Calculated properties

Compound & Space group & Case & Theory & Remark & Result \\
\hline
amorphous InGaZnO4 of low density (5.24 g/cm³) & - & H atom (of a hydroxyl; nearest O at 1.002 and 1.64 Å; its O has Ga at 2.02 Å (which has 5 O), In at 2.18 Å (5 O)) at interstitial H (charge -1; as a hydroxyl; nearest metals Ga at 2.5 Å, In at 2.6 Å, In at 2.9 Å, Ga at 2.9 Å and In at 3.0 Å) & r²SCAN & such values missed their lab check, which had only other elements; a learned potential made the glass; metals trap two of the electrons, and in HSE06 such forms are almost never as stable as charge +1; includes a lasting rearrangement of the glass & ²H quadrupole coupling C_Q (eQV_zz/h) 0.190 MHz; asymmetry parameter η of the electric field gradient tensor 0.06 \\
isolated Mo adatom on Ti(0001) & - & - & transition-state theory on PBEsol & the same calculation in r2SCAN+rVV10 missed its lab check on barriers; the search for paths was incomplete; a saddle lies slightly off the traced path; the program warned about an electronic state; functionals disagree on its spin; the prefactor is assumed, and may be tenfold off & exchange frequency per pathway with a surface atom at 25 °C 35 s⁻¹; exchange frequency per pathway with a surface atom at 100 °C 4900 s⁻¹; exchange frequency per pathway with a surface atom at 250 °C 1.4e+06 s⁻¹; exchange frequency per pathway with a surface atom at 400 °C 3.2e+07 s⁻¹ \\
Ce-alloyed polar Pca2₁ HfO2 with Ce on 6.25% of cation sites & - & in-plane cell vectors of the polar phase's (001) plane scaled by -2% biaxial strain, own orientation of lowest energy, one special quasi-random Hf30Ce2O64 cell & GGA-PBEsol & not checked against measurements & film energy relative to the polar orthorhombic phase (Pca2_1) film -23.4 meV per formula unit \\
low quartz (silica) & - & C in an interstitial position, spin-polarized, total moment 0 μB at charge state 0 and 1 μB at charge state -1 & r²SCAN & one vibration describes it poorly; such barriers missed their lab check, and real ones can be far lower & classical electron capture barrier at charge 0 from the configuration coordinate diagram 0.02 eV; ΔEb for e⁻ capture (Marcus), initial charge state 0 0.00 eV; classical barrier for hole capture at charge state -1 (configuration-coordinate diagram) 2.47 eV; Marcus barrier for hole capture in charge state -1 1.08 eV \\
HfBr4 adsorbed on Ru(0001), with a full layer of H in fcc hollows & - & coverage 0.99 per nm², intact & rev-vdW-DF2 & not checked against measurements & adsorption energy (negative if bound) -0.47 eV \\
polar orthorhombic (Pca21) ZrO2 & - & (011) film at +2% biaxial strain & GGA-PBEsol & not checked against measurements & mean static k value at fixed strain 28.8; εzz^S (static, z along the film normal) 30.2; direction-averaged optical permittivity 5.51; static dielectric constant along the long a axis at fixed strain 24.1; low-frequency dielectric constant along [010], clamped cell 31.2; εcc(0) at fixed strain, c being the polar axis 31.1 \\
clean (111) surface of copper & - & reaction Hthd → thd* + H* (by O-H scission; Hthd = 2,2,6,6-tetramethyl-3,5-heptanedione (enol)), in-plane cell area 1.48 nm² & optB88-vdW//r2SCAN+rVV10 & not checked against measurements & reaction energy to the adsorbed products, relative to the separated reactants -0.76 eV \\
YAl3N4 & Cm & Na on Y's site, an ordered alloy & HSE & this charge state isn't settled & minimum Na–N interatomic distance in charge state -1 2.16 Å; Na displacement from the ideal lattice site, charge state -1 0.17 Å; minimum Na–N interatomic distance in charge state -2 2.16 Å; Na displacement from the ideal lattice site, charge state -2 0.05 Å \\
the gas-phase dissociation CoHF⁻ → CoF + H⁻ & - & - & ωB97M-V//ωB97X-D3(BJ) & not checked against measurements; a ground state's spin is unsure; spin-contaminated & dissociation energy at 0 K 3.76 eV \\
m-hafnium oxide & - & Tc on the Hf site, spin-polarized, total moment 1 μB at charge state -2 and 0 μB at charge state -3 & HISS & one charge is never the lowest (negative U); a lower electronic state was found; one vibration describes it poorly; such values missed their lab check & Huang-Rhys parameter for charge state -2, from the relaxed geometry of charge state -3 65; effective phonon energy ħΩ in charge state -2, along the -2/-3 configuration coordinate 23 meV; Huang-Rhys parameter for charge state -3, from the relaxed geometry of charge state -2 48; effective phonon energy ħΩ in charge state -3, along the -2/-3 configuration coordinate 23 meV \\
NbI on Si-terminated NbSi2(10-12) & - & - & optB88-vdW//rev-vdW-DF2 & the same calculation in rev-vdW-DF2 missed its lab check & ΔEf (vs. Nb(s), HI(g), H2(g)) -2.04 eV \\
a-In–Ga–Zn–O with cation ratio In:Ga:Zn = 2:1:2 & - & O atom (bonded to 2 In, 1 Ga and 1 Zn; 2.90 Å from the defect) at an O vacancy holding one H (charge +1; as H on metal; the missing O was bonded to 2 In, 1 Ga and 1 Zn; nearest metals Zn at 1.9 Å, In at 2.2 Å, Ga at 2.4 Å, In at 2.6 Å and Zn at 3.1 Å) & LAK on r2SCAN geometries & such values missed their lab check; a learned potential made the glass & ¹⁷O QCC (C_Q) -1.95 MHz \\
wurtzite GaN & P63mc & As on N's site next to a vacancy of N, charge 0, spin 1/2, about Cs symmetry, nucleus: Ga with 3 N at 1.94 to 1.99 Å, with the most spin, mean of 2 alike & HSE & the isotropic part lacks core polarization & isotropic hyperfine parameter a(⁶⁹Ga) 751 MHz; anisotropic part (A∥ − a_iso)/2 of the ⁶⁹Ga hyperfine interaction 37.2 MHz \\
substitutional hydrogen on an oxygen site (H_O) in amorphous Ga2O3 & - & site-averaged value & r2SCAN + transition-state theory & a learned potential made the glass; not checked against measurements & log₁₀ Γ (Γ in s⁻¹), minimum-barrier hop from metal-bonded H to hydroxyl, charge +1, T = 100 °C -4.2; log₁₀ Γ (Γ in s⁻¹), minimum-barrier hop from metal-bonded H to hydroxyl, charge +1, T = 250 °C 0.7; log₁₀ Γ (Γ in s⁻¹), minimum-barrier hop from metal-bonded H to hydroxyl, charge +1, T = 400 °C 3.5 \\
isolated neutral Ar–I atom pair & - & zero of energy at infinitely separated atoms, lowest electronic state obtained & scalar-relativistic r2SCAN & not checked against measurements & two-body interaction energy at 0.25 Å separation 9867.3 eV; two-body interaction energy at 0.3 Å separation 6524.4 eV; two-body interaction energy at 0.35 Å separation 4403.6 eV; two-body interaction energy at 0.4 Å separation 3096.4 eV; two-body interaction energy at 0.45 Å separation 2256.5 eV; two-body interaction energy at 0.5 Å separation 1696.7 eV \\
a-In–Ga–Zn–O with cation ratio In:Ga:Zn = 1:1:2 & - & O atom (bonded to 1 In, 1 Ga and 2 Zn; 3.55 Å from the defect) at interstitial H (charge -1; as a hydroxyl; nearest metals Zn at 2.3 Å, Zn at 2.5 Å, Zn at 2.6 Å, In at 2.9 Å and Zn at 2.9 Å) & r²SCAN & not checked against measurements; a learned potential made the glass; it may ionize in a larger cell; metals trap two of the electrons, and in HSE06 such forms are almost never as stable as charge +1; includes a lasting rearrangement of the glass; without the cell's charged background, about 0.2 eV higher per unit of positive charge; with the core hole its sign may differ & initial-state contribution to the O 1s binding energy shift from the average over O atoms in the defect-free film -0.37 eV; initial-state chemical shift of the O 1s XPS binding energy from the same atom's defect-free value -0.10 eV \\
layered hexagonal (held flat) GaN with Mg on 8.33% of the cation sites and Nb on 4.17% of the cation sites & - & stress-free, one quasi-random Ga42Mg4Nb2N48 cell & r2SCAN+rVV10 & - & average AIM (Bader) charge of Ga 1.70 e; average AIM (Bader) charge of Mg 1.71 e; average AIM (Bader) charge of Nb 2.39 e; average AIM (Bader) charge of N -1.73 e \\
gaseous As(SH)2 & - & name: bis(sulfanyl)arsenic & ωB97M-V//ωB97X-D3(BJ) & - & cation relaxation energy (E_relaxed − E_neutral geometry) -0.19 eV; E(anion//anion) − E(anion//neutral) -0.74 eV \\
substitutional N on the O site in amorphous Ga-Zn-O (Ga:Zn = 5:1) & - & site: O, original bonds: O–Ga 1.79 Å, O–Ga 1.88 Å, O–Ga 1.91 Å & HSE & a learned potential made the glass; not checked against measurements, and a related check on crystals missed; a single hole may be bound too weakly; one site in one model & donor ionization energy (+1/0) 1.88 eV; Ec − ε(0/−1) 1.82 eV; ε(+1/0) − Ev 1.45 eV; acceptor ionization energy (0/−1) 1.51 eV \\
bare (0001) facet of β-phase Si3N4 & - & band of the antisymmetric C-H stretch of CH2 bonded to C and N (one mode per cell) at the reacting site after the step Hf(NEtMe)4 → Hf(NEtMe)3* + NEtMe*, 1.5 nm² per periodic cell & r2SCAN+rVV10 & not checked against measurements; the product may have lower forms & surface-normal component of the infrared intensity per cell 18 km/mol \\
Te segregated at the Σ9 (221)[1-10] symmetric tilt grain boundary in fcc Ag & - & Γ = 1/0.76 atoms/nm² & GGA-PBEsol & only its sign in r2SCAN was checked against measurements & Rice-Wang strengthening energy per solute atom (positive = strengthening, negative = embrittling), solute left at its as-cleaved site -1.21 eV \\
a-In-Ga-O (cation ratio In:Ga = 1:5) & - & Ga atom (bonded to 4 O; 2.65 Å from the defect) at an O vacancy holding one H (charge +1; as H on metal; the missing O was bonded to 3 Ga; nearest metals Ga at 2.0 Å, Ga at 2.2 Å, Ga at 2.7 Å, Ga at 3.0 Å and Ga at 3.3 Å) & r²SCAN & not checked against measurements; a learned potential made the glass; includes a lasting rearrangement of the glass; without the cell's charged background, about 0.2 eV higher per unit of positive charge; with the core hole its sign may differ & initial-state contribution to the Ga 1s binding energy shift from the average over Ga atoms in the defect-free film 0.32 eV; initial-state chemical shift of the Ga 1s XPS binding energy from the same atom's defect-free value 0.07 eV \\
PdSi & Pnma & 0.2 at.% excess Pd & PBEsol + transition-state theory with r2SCAN vibrations & the same calculation in r2SCAN missed its lab check on diffusion in compounds; a lower path may exist & Ea of Pd net-transport diffusivity (not tracer) at 300 °C, ∥ c 1.50 eV; lg D of Pd parallel to c at 100 °C, mass-transport diffusivity rather than tracer diffusivity, D in cm² s⁻¹ -25.5; lg D of Pd parallel to c at 300 °C, mass-transport diffusivity rather than tracer diffusivity, D in cm² s⁻¹ -18.4; lg D of Pd parallel to c at 400 °C, mass-transport diffusivity rather than tracer diffusivity, D in cm² s⁻¹ -16.4 \\
bare Si0.5Ge0.5(100), with buckled dimers (p(2×2)) & - & reaction Ge2H6 → GeH2(GeH3)* + H*, 1.22 nm² cell & rev-vdW-DF2//r2SCAN+rVV10 & not checked against measurements; one random arrangement of the alloy & reaction energy to the adsorbed products, relative to the separated reactants -1.81 eV \\
H at the Σ3 symmetric tilt boundary with (112) boundary plane and [1-10] tilt axis in fcc Al & - & Γ = 1/0.78 atoms/nm² & GGA-PBEsol & only its sign in r2SCAN was checked against measurements & free-surface minus interface segregation energy per solute atom (Rice-Wang, negative = embrittling), with the most stable site on either fracture surface -0.42 eV \\
Mo(110)-(2×1) with 0.5 ML of O in threefold hollow sites & - & W atom (in F5W; bonded to 5 F, and to 2 O of the surface) of the adsorbed product of the step WF6 → WF5* + F*, 0.89 nm⁻² coverage & r2SCAN on r2SCAN+rVV10 geometries & the product may have lower forms & ground-state QTAIM charge of W 2.93 e; W Bader charge (core-hole state, incl. hole charge) 2.56 e; Bader electrons gained by the adsorbate upon core-hole creation (overestimates the charge transfer) 1.20 \\
a-In–Ga–Zn–O with cation ratio In:Ga:Zn = 2:3:1 & - & Ga atom (neighbours O at 1.81, 1.87 and 1.87 Å; H at 1.60 Å; nearest metal Zn at 3.04 Å; 1.6 Å from the defect) at an O vacancy holding two H (charge +2; as one H on metal and a hydroxyl; the missing O was bonded to 2 In, 1 Ga and 1 Zn; nearest metals Ga at 1.8 Å, In at 2.2 Å, Zn at 2.5 Å, In at 2.5 Å and In at 3.6 Å) & r2SCAN ΔSCF & not checked against measurements; a learned potential made the glass; without the cell's charged background, about 0.2 eV higher per unit of positive charge & gallium 2p core-level binding energy minus its mean value in the film without defects 0.16 eV \\
oxygen-deficient antipolar Pbca ZrO2 with cation fractions of 3.12% Al and 3.12% Ga compensated by vacancies at 1.56% of the oxygen positions & - & stress-free, Zr30AlGaO63 SQS supercell, one configuration & r2SCAN+rVV10 & - & effective coordination number of aluminum 4.9; d_mean(Al), bond length 1.903 Å; effective coordination number of zirconium 6.7; d_mean(Zr), bond length 2.144 Å; effective coordination number of gallium 5.0; d_mean(Ga), bond length 1.995 Å \\
a regular In-O bond near the interface of amorphous Al2O3 on bixbyite In2O3(001) & - & 0.6 Å into the bixbyite In2O3 from interface 2, total charge 0, reaction: In-O + H2 → In-H + H-O & RPBE & one path at one site in one model; not checked against measurements & forward reaction barrier 1.42 eV \\
a-Si:H with 10 at.% H (H12Si108 model) & - & one H2 molecule, bottleneck of a single cell, Si15 ring, center 1.4 Å from nearest unperturbed host atom, min. contact H–H 1.62 Å & r2SCAN on r2SCAN+rVV10 geometries & not checked against measurements; a learned potential made the glass; for the intact gas, which may also react with the glass & overall permeation barrier along the optimal minimum-energy path (MEP) through the glass, referenced to the isolated gas species 0.95 eV; ETS − E_min for diffusion (TS: highest point of the easiest path through the glass, min: lowest-energy site) 0.86 eV \\
a-In–Ga–Zn–O with cation ratio In:Ga:Zn = 10:1:1 & - & In atom (bonded to 6 O; 2.61 Å from the defect) at interstitial H (charge -1; as a hydroxyl; nearest metals Zn at 2.5 Å, In at 2.6 Å, In at 2.6 Å, In at 3.0 Å and In at 3.3 Å) & LAK on r2SCAN geometries & such values missed their lab check, which had only other elements; a learned potential made the glass; it may ionize in a larger cell; metals trap two of the electrons, and in HSE06 such forms are almost never as stable as charge +1 & ¹¹⁵In nuclear quadrupole coupling constant (C_Q) -145 MHz \\
the gas-phase reaction Hf(NMe2)3(StBu) → Hf(NMe2)3(SH) + Me2C=CH2 & - & - & PBE0-D3(BJ) & not checked against measurements & reaction enthalpy ΔHr at T = 298 K 71.7 kJ mol⁻¹; ΔS of reaction at T = 298 K and p = 1 bar 199 J/(mol K) \\